First-principles data

Tl3S2 (Pm), (10-1)-oriented surface / r2SCAN+rVV10 / surface energy 0.29 J/m2
Sr3As4 (Fdd2) / HSE06 / lattice thermal conductivity in its best direction at 300 K by the Boltzmann equation in HSE06 1.56 W/(m K)
InSbSe (Pnma), (201) surface / r2SCAN+rVV10 / surface energy 0.41 J/m2
Sc3Cu2Ga (P-3m1), (10-18)-oriented surface / r2SCAN / surface energy 1.53 J/m2
Tl2HfTe3 (P21/m), temperature: 600, bands: hse06, carriers: holes, doping: 19 / phonons at Γ and the response to a field (r2SCAN+rVV10) / static permittivity, as AMSET was given it 28.1 / polar phonon's effective energy 14 meV
InAlO3 (P63/mmc) / PBEsol, with HSE06's band energies / acoustic phonons' share of the holes' resistance, to the nearest 5% 10 % / momentum relaxation time of holes 10 fs / hole mobility along c, where the crystal is tetragonal, trigonal or hexagonal 15 cm²/(V s) / hole mobility from full matrix elements, along the best axis 15 cm²/(V s) / size of the Seebeck coefficient with 10¹⁸ holes per cm³, by that model 660 μV/K / holes' density-of-states mass on HSE06's bands 5.84 mₑ
BaSn2P2 (R-3m) / HSE06 / assured density-of-states mass of the holes in HSE06 0.28 mₑ
SnSiO4 (I-4), temperature: 300, mass of: Sn, mass: 72.6 / Boltzmann equation in the hybrid HSE06, with Sn's mass set to 72.6 / share of the lattice thermal conductivity that is tunnelling between modes at 300 K by the Boltzmann equation in HSE06, with one element's mass changed 7.86 % / share of the heat-carrying phonons' scattering that is by four-phonon collisions at 300 K by the Boltzmann equation in HSE06, with one element's mass changed 64.2 % / free path beyond which half of the heat is carried at 300 K by the Boltzmann equation in HSE06, with one element's mass changed 7.0 nm / lattice thermal conductivity along a at 300 K by the Boltzmann equation in HSE06, with one element's mass changed 3.18 W/(m K) / lattice thermal conductivity along b at 300 K by the Boltzmann equation in HSE06, with one element's mass changed 3.18 W/(m K) / lattice thermal conductivity along c at 300 K by the Boltzmann equation in HSE06, with one element's mass changed 2.22 W/(m K)
CuScSeS (P3m1) / DD-r2SCANH with spin-orbit coupling / excess of the least direct gap over the band gap by DD-r2SCANH 0.55 eV
ZnNiMnO4 (P4322), temperature: 300, grain: 20 / Boltzmann equation in PET-OMat, on a structure that the potential relaxed and DFT didn't / share of the lattice thermal conductivity that is tunnelling between modes at 300 K by the Boltzmann equation in a learned potential 1.97 % / share of the heat-carrying phonons' scattering that is by four-phonon collisions at 300 K by the Boltzmann equation in a learned potential 4.1 % / free path beyond which half of the heat is carried at 300 K by the Boltzmann equation in a learned potential 150.1 nm / lattice thermal conductivity along a at 300 K by the Boltzmann equation in a learned potential 19.87 W/(m K) / lattice thermal conductivity along b at 300 K by the Boltzmann equation in a learned potential 19.87 W/(m K) / lattice thermal conductivity along c at 300 K by the Boltzmann equation in a learned potential 21.73 W/(m K)
Ca2Pd3O8 (C2/m) / Boltzmann equation in r2SCAN+U / share of the lattice thermal conductivity that is tunnelling between modes at 300 K by the Boltzmann equation in r2SCAN+U 1.11 % / ratio of the best direction's lattice thermal conductivity to the worst's at 300 K by the Boltzmann equation in r2SCAN+U 1.91 / lattice thermal conductivity in its worst direction at 300 K by the Boltzmann equation in r2SCAN+U 11.23 W/(m K) / mean width of the phonons, as a share of their frequency, in r2SCAN+U at 300 K 0.7 % / mean lattice thermal conductivity in r2SCAN+U at 300 K 17.99 W/(m K)
Li3Mn2(P2O7)2 (P1) / r2SCAN / calculated least direct gap 0.42 eV
BaPd2Al5 (P4mm) / r2SCAN / density 4.97 g/cm³ / energy above competing phases 92 meV/atom / cohesive energy 4.07 eV/atom / states at Fermi level 0.40 per eV per atom
Cs2ZrCl4F2 (C2/m) / rev-vdW-DF2 / volume 29.3 Å³/atom
ZnInAsS (R3m) / phonons at Γ and the response to a field (r2SCAN) / static permittivity, as AMSET was given it 12.7 / polar phonon's effective energy 32 meV
NiAsO3 (P1) / r2SCAN+U with independent particles and r2SCAN+U's gap, at 589 nm / birefringence at 589 nm, if that lies below the direct gap 0.084 / refractive index at 589 nm, if that lies below the direct gap 2.12
Lu2MoO6 (C2/c) / r2SCAN / formation energy -3.16 eV/atom
WZnAl2 (I-4m2) / r2SCAN / magnetic moment 0.00 μB/atom
Nb4MoMn (P4/mmm), (112)-oriented surface, no spin / r2SCAN / work function 3.68 eV
Rh3S8 (R-3) / r2SCAN / magnetic moment 0.00 μB/atom
CuZnGaSe3 (Cm) / HSE06 / lattice thermal conductivity along a at 300 K by the Boltzmann equation in HSE06 6.69 W/(m K) / lattice thermal conductivity along b at 300 K by the Boltzmann equation in HSE06 7.56 W/(m K) / lattice thermal conductivity along c at 300 K by the Boltzmann equation in HSE06 6.19 W/(m K) / free path beyond which half of the heat is carried at 300 K by the Boltzmann equation in HSE06 119.1 nm / mean lattice thermal conductivity with one isotope of each element at 300 K by the Boltzmann equation in HSE06 6.98 W/(m K) / share of the heat-carrying phonons' scattering that is by four-phonon collisions at 300 K by the Boltzmann equation in HSE06 13.0 %
KCuTe2 (P21/c) / r2SCAN / volume 33.1 Å³/atom
Mg2Cd3Se5 (Cmc21), (100)-oriented surface / r2SCAN / surface energy 0.35 J/m2
chalcopyrite lithium selenoindate (I-42d) / HSE06 / calculated least direct gap 2.61 eV / calculated band gap with spin-orbit coupling 2.49 eV [experiment: LiInSe2 (Pna21): band gap = 2.83 eV (298 K), band gap = 2.85 eV]
hexagonal lanthanum oxysulphide (P-3m1) / Boltzmann equation in r2SCAN+rVV10 / share of the lattice thermal conductivity that is tunnelling between modes at 300 K by the Boltzmann equation in r2SCAN 0.97 % / ratio of the best direction's lattice thermal conductivity to the worst's at 300 K by the Boltzmann equation in r2SCAN 1.36 / lattice thermal conductivity in its worst direction at 300 K by the Boltzmann equation in r2SCAN 9.84 W/(m K) / mean width of the phonons, as a share of their frequency, at 300 K by the Boltzmann equation in r2SCAN 1.57 % / mean lattice thermal conductivity in r2SCAN with dispersion forces at 300 K 12.18 W/(m K) [experiment: thermal conductivity = 0.05 W/(cm K) (hexagonal, single crystal)]
Ni8Si (I4/mmm) / r2SCAN / largest atomic moment 0.58 μB / magnetisation 0.49 T / size of the spin polarisation at Fermi level 46 % / lead of parallel spins over the best other order 25 meV per magnetic atom
Ag2Au2In (C2/c), (20-1)-oriented surface / r2SCAN / work function 4.64 eV
Cs2Pd2Sn (R-3m) / r2SCAN+rVV10 (remark: the magnetic order is undecided) / largest atomic moment 0.02 μB / magnetisation 0.02 T / size of the spin polarisation at Fermi level 5 %
Sr2Ga6O11 (Pnnm) / r2SCAN (remark: without LO-TO splitting) / highest zone-center phonon 823 cm-1
K2SiN2 (Ibam) / r2SCAN / density 2.71 g/cm³ / energy above competing phases 5 meV/atom / cohesive energy 3.89 eV/atom
Mo2SBr2 (Cmcm) / AMSET without the carriers' screening of phonons (r2SCAN's bands fitted to HSE06's, with spin-orbit coupling) / mobility of electrons at 600 K by AMSET 15 cm²/(V s) / peak power factor with electrons at 600 K by AMSET 7.4 μW/(cm K²) / Seebeck coefficient with 10¹⁹ electrons per cm³ at 600 K by AMSET -451 μV/K / peak figure of merit with electrons at 600 K for an assumed lattice 0.40 / mobility of electrons at 600 K by AMSET along the second-best axis 19 cm²/(V s) / rate at which polar phonons scatter electrons in the pure crystal at 600 K 68.6 per ps
Ba2ZnGe2O7 (P-421m), (001)-oriented surface / r2SCAN / surface energy 0.92 J/m2